gaseous CrO2Cl(NH2)⁺, doublet, cation of: amidochlorodioxochromium by ωB97X-D3(BJ) → q_Hirshfeld(Cr) 0.83 e, Hirshfeld charge q(O) per atom -0.15 e, q_Hirshfeld(Cl) 0.04 e, Hirshfeld charge of the amido ligand 0.43 e, Hirshfeld spin population on the Cr atom -0.14, unpaired spin population on each oxygen from Hirshfeld analysis 0.06